rhombohedral CaCr2B2O7 (space group #167) was studied in PBE+U, where its a-axis length equals 4.914 Å and its c equals 51.29 Å. trigonal InAl2As2P (space group #156) was studied in DFT (PBEsol), where its a-axis length equals 4.047 Å, its c equals 20.03 Å, its volumetric mass density equals 4.087 g/cm^3 and its mean nearest-neighbour distance equals 2.457 Å. tetragonal HfW2Ge3Si3 (space group #107) was studied in r2SCAN meta-GGA, where its formation enthalpy equals -0.13 eV/atom. Within DFT-LDA, Cu3NbSe2S2 (space group Cmm2) (+1% biaxial strain in the (001) plane, other dimensions held) is found to have an electron band mass of 1.07 m_e. cubic Sn3As4 (space group #215) was studied in revTPSS, where its electron band mass equals 0.19 m_e. Ga2ScAlO6 (space group P4/mmm) was studied in DFT (PBEsol), where its density of electronic states g(E) within roughly 0.2 eV on either side of the Fermi level equals 0.619 states/eV per atom. tetragonal K4SrSe2F2 (space group #123) (uniaxial strain ∥ [001]: +2.4%) was studied in PBE+D3(BJ), where its cell volume per atom equals 36.8 Å^3/atom. 3C-SiC (space group #216) (sheared by +2.4% between the [001] and [110] axes) was studied in B3LYP (remark: doubtful: it includes the strain energy of another functional's geometry), where its strain energy equals 4.820 meV atom⁻¹. tetragonal Zn4ZrP2As2 (space group #123) was studied in r2SCAN+SOC, where its cell volume per atom equals 19.7 Å^3/atom. tetragonal Co2NiSi6 (space group #139) was studied in PET-OMat-S (machine-learned potential), where its cell volume per atom equals 12.9 Å^3/atom. trigonal ordered MoS1.5Te0.5 (space group #156) (+1% [11-20] uniaxial strain, lateral dimensions fixed) was studied in rVV10, where its strain energy equals 1.113 meV atom⁻¹ and its uniaxial stress (+ tensile, − compressive) equals 1.730 GPa. Within r2SCAN meta-GGA, cubic MnTe (space group #225) is found to have a Debye temperature Θ_D from the average sound velocity of 252.1 K. Measurements on MnTe (hexagonal, P63/mmc) find a Debye temperature of 160 K. Within HSE06 hybrid DFT, ferroelectric orthorhombic ZrO2 is found to have a computed VBM–CBM gap of 5.57 eV. In experiments on ZrO2 (phase not stated), the band gap is 5.8 eV (gate oxide). orthorhombic PtAs2 (space group #58) was studied in DFT (PBEsol) (remark: without LO-TO splitting), where its maximum zone-center phonon frequency (no LO-TO splitting) equals 284 cm-1. hexagonal MgSc2C2 (space group #187) (biaxially strained by +1% in the (0001) plane) was studied in AM05, where its cell volume per atom equals 15.7 Å^3/atom. orthorhombic Pb3SSe2 (space group #71) (biaxially strained by +2.4% in the (001) plane) was studied in DFT (PBE), where its a-axis length equals 4.448 Å, its b-axis length equals 6.304 Å, its c equals 12.82 Å, its volumetric mass density equals 7.496 g/cm^3, its mean nearest-neighbour distance equals 3.065 Å and its shortest S nearest-neighbour distance equals 3.029 Å. orthorhombic Nb4CP3 (space group #47) was studied in DFT (PBE), where its density of electronic states g(E) within roughly 0.2 eV on either side of the Fermi level equals 0.575 states/eV per atom. Within HSE06@PBE, a free-standing 2D crystal of BiSbS3 is found to have a computed VBM–CBM gap of 1.30 eV. rhombohedral Ga5P2As2Sb (space group #160) (biaxially strained by -1.6% in the (10-10) plane) was studied in DFT (PBE), where its perpendicular strain ε_⊥ along the (10-10) normal equals 1.036 %. Within PBEsol+D3(BJ)-ATM, LiZrNbAg (space group Pmm2) (+1% biaxial strain in the (100) plane) is found to have a cell volume per atom of 17.1 Å^3/atom. Within GW (G₀W₀@PBE), MgZnSSe (space group P3m1) is found to have a computed minimum direct band gap of 3.138 eV. Within DFT (PBE), hexagonal Ta2NbN3 (space group #187) (uniaxial strain ∥ [1-100]: -0.8%) is found to have an average lateral strain of 0.175 %. tetragonal Sr3HfMn2O9 (space group #99) was studied in r2SCAN meta-GGA, where its density of electronic states g(E) within roughly 0.4 eV on either side of the Fermi level equals 0.282 states/eV per atom and its max. atomic spin moment m_s equals 2.781 μB. In5C3N (space group P63mc) was studied in PET-OMat-S (machine-learned potential), where its elastic stiffness c44 equals 48.38 GPa.